Calculated properties

* AuSn in P-6m2, on the lattice of AuAl: N12 density of electronic states g(E) within roughly 0.2 eV on either side of the Fermi level 0.425 states/eV per atom
* Ni₃InSn₂ in P6/mmm, no. 191, +1.5% biaxial strain in the (0001) plane: HSE06 density of electronic states g(E) within roughly 0.2 eV on either side of the Fermi level 0.217 states/eV per atom, E(ε) − E(0) 5.552 meV/atom, ⟨σ∥⟩ (tension positive) 3.444 GPa
* Ti₃C₂ in R3̄c, no. 167: HSE06 density of electronic states g(E) within roughly 0.2 eV on either side of the Fermi level 0.436 states/eV per atom
* Ti₂RhPtGa₂ in P6̄m2, no. 187, +1.6% biaxial strain in the (0001) plane: LDA density of electronic states g(E) within roughly 0.2 eV on either side of the Fermi level 0.543 states/eV per atom
* BaMgIn₂Ge in Imm2, no. 44: HSE06 density of electronic states g(E) within roughly 0.2 eV on either side of the Fermi level 0.245 states/eV per atom
* HfTiPd₂Cu₂Al₂ in P4̄m2, no. 115: r2SCAN density of electronic states g(E) within roughly 0.2 eV on either side of the Fermi level 0.435 states/eV per atom
* TiNbAu in P4/nmm, no. 129, at 16 GPa: PBEsol density of electronic states g(E) within roughly 0.2 eV on either side of the Fermi level 0.856 states/eV per atom
* In₄PN₂Sb in P4̄m2, no. 115: r2SCAN density of electronic states g(E) within roughly 0.2 eV on either side of the Fermi level 0.233 states/eV per atom
* HfMn₃P₂ in I4mm, no. 107: PBEsol+SOC density of electronic states g(E) within roughly 0.2 eV on either side of the Fermi level 0.595 states/eV per atom, maximum local spin moment 3.092 Bohr magnetons, magnitude of the largest atomic orbital magnetic moment 0.034 Bohr magnetons
* WMoCrC₃ in P6̄, no. 174: revTPSS density of electronic states g(E) within roughly 0.2 eV on either side of the Fermi level 0.235 states/eV per atom
* CdZnTe₂ in P3m1, no. 156: LDA density of electronic states g(E) within roughly 0.2 eV on either side of the Fermi level 0.456 states/eV per atom
* BaAg₃Ga in I4mm, no. 107: PBEsol+U density of electronic states g(E) within roughly 0.2 eV on either side of the Fermi level 0.514 states/eV per atom
* Pd₄SnBi in F4̄3m, no. 216: HISS density of electronic states g(E) within roughly 0.2 eV on either side of the Fermi level 0.839 states/eV per atom, elastic modulus C11 91.92 GPa, elastic modulus C12 145.2 GPa, elastic modulus C44 -54.04 GPa
* Sc₄SnC₂Se in P6̄m2, no. 187: r2SCAN density of electronic states g(E) within roughly 0.2 eV on either side of the Fermi level 0.206 states/eV per atom
* BaZn₃Ga in I4mm, no. 107: r2SCAN-L density of electronic states g(E) within roughly 0.2 eV on either side of the Fermi level 0.567 states/eV per atom
* W₄VC₅ in P6̄m2, no. 187: rVV10 density of electronic states g(E) within roughly 0.2 eV on either side of the Fermi level 0.329 states/eV per atom
* Ba4CuZn in P4/mmm, on the lattice of Ba4AgZn: optPBE-vdW density of electronic states g(E) within roughly 0.2 eV on either side of the Fermi level 1.193 states/eV per atom
* Mo₅W in C2/m, no. 12, on the lattice of Mn5W: PBEsol density of electronic states g(E) within roughly 0.2 eV on either side of the Fermi level 0.597 states/eV per atom
* Ru₄Al₃Ge in Pmmm, no. 47: HSE06 density of electronic states g(E) within roughly 0.2 eV on either side of the Fermi level 0.488 states/eV per atom, modulus of rigidity (Hill average) 126.2 GPa, polycrystalline Young's modulus (Hill) 320.9 GPa, Poisson's ratio (Voigt–Reuss–Hill average) 0.272, longitudinal sound velocity vl (polycrystalline) 6.758 km/s, vt (polycrystal) 3.783 km/s
* Mg₇Ga in Fm3̄m, no. 225: HSE06 (remark: doubtful: differences from other cells or methods may come from unequal k-meshes, smearings or other settings) density of electronic states g(E) within roughly 0.2 eV on either side of the Fermi level 0.359 states/eV per atom
* Co3AgC in Pm-3m: HSE06 density of electronic states g(E) within roughly 0.2 eV on either side of the Fermi level 0.130 states/eV per atom, spin polarisation in the vicinity of the Fermi level 20.53 %, maximum local spin moment 2.032 Bohr magnetons
* body-centered tetragonal In: r2SCAN (remark: doubtful: the k-mesh, or the interpolation on it, may be too coarse) density of electronic states g(E) within roughly 0.2 eV on either side of the Fermi level 0.409 states/eV per atom
* Sr₂Ni₂Ru₂Si₃Ge in C2, no. 5, +0.75% biaxial strain in the (001) plane: PBEsol density of electronic states g(E) within roughly 0.2 eV on either side of the Fermi level 0.398 states/eV per atom, E(ε) − E(0) 1.223 meV/atom, ⟨σ∥⟩ (tension positive) 1.471 GPa
* Zn₇P in Fm3̄m, no. 225, on the lattice of Cu7P: MS2 density of electronic states g(E) within roughly 0.2 eV on either side of the Fermi level 0.259 states/eV per atom
* Fe7Co in Im-3m: r2SCAN density of electronic states g(E) within roughly 0.2 eV on either side of the Fermi level 0.660 states/eV per atom, spin polarisation in the vicinity of the Fermi level -59.92 %, maximum local spin moment 2.787 Bohr magnetons
* Ca₂PdCuN₂ in Pmmm, no. 47: r2SCAN density of electronic states g(E) within roughly 0.2 eV on either side of the Fermi level 0.360 states/eV per atom, orientationally averaged unscreened plasma frequency 3.402 eV, direction-averaged resistivity scaling figure of merit (ρ0λ) 21.89 10⁻¹⁶ Ω m²
* V2Se in P4/nmm: r2SCAN+D3(BJ) density of electronic states g(E) within roughly 0.2 eV on either side of the Fermi level 0.736 states/eV per atom
* VTaNb in P3m1, no. 156, on the lattice of TiTaNb: r2SCAN density of electronic states g(E) within roughly 0.2 eV on either side of the Fermi level 1.583 states/eV per atom, average vF 2.970 10⁵ m/s, orientationally averaged unscreened plasma frequency 5.593 eV, unscreened plasma energy in the basal plane 5.407 eV, Drude plasma energy ħω_p along the c axis 5.948 eV, direction-averaged resistivity scaling figure of merit (ρ0λ) 6.420 10⁻¹⁶ Ω m²
* Ti₂ZnNi₃Al₂ in P4̄m2, no. 115: LDA density of electronic states g(E) within roughly 0.2 eV on either side of the Fermi level 0.549 states/eV per atom
* La₆LuScO₂ in Fm3̄m, no. 225: WC density of electronic states g(E) within roughly 0.2 eV on either side of the Fermi level 0.903 states/eV per atom
* ZrTa₂ in Fd3̄m, no. 227: LDA density of electronic states g(E) within roughly 0.2 eV on either side of the Fermi level 1.789 states/eV per atom
* LaN in P6₃/mmc, no. 194, on the lattice of YN: PBEsol density of electronic states g(E) within roughly 0.2 eV on either side of the Fermi level 0.281 states/eV per atom, average vF 3.862 10⁵ m/s